First-principles data

In4Si3GeO14 (P1) by MACE-MPA-0+D3(BJ) (machine-learned potential) (remark: doubtful: the cell and its end members may not have kept one structure) => ΔE$_{mix}$ vs. P21/c In$_2$Si$_2$O$_7$ and P21/c In$_2$Ge$_2$O$_7$ 4.067 meV/atom